| Formula | Space group | Case | Theory | Work function [eV] |
|---|---|---|---|---|
| MoIr5 | C2/m | (110) surface, 10.4 Å film | MS-PBEl | 5.25 |